Within PBEsol, Pt_{Si} in Si (silicon) (defect charge +1, spin magnetic moment 1 μB) (remark: rough, as its electronic state depends on the k-points) is found to have a distance from Pt to Si (the nearest Si) of 2.34 Å, a stretching force constant between Pt and Si (the nearest Si) of 8.6 eV/Å², a distance from Pt to Si (the 2nd to 4th nearest Si) of 2.35 Å and a stretching force constant between Pt and Si (the 2nd to 4th nearest Si) of 7.8 eV/Å².

Pt_{C} in 3C-silicon carbide (F4̄3m) (defect charge +1, spin magnetic moment 1 μB) was studied in r2SCAN, where its distance from Pt to Si (the 3 nearest Si) equals 2.24 Å, its stretching force constant between Pt and Si (the 3 nearest Si) equals 14.5 eV/Å², its distance from Pt to Si (the 4th nearest Si) equals 2.28 Å and its stretching force constant between Pt and Si (the 4th nearest Si) equals 12.8 eV/Å².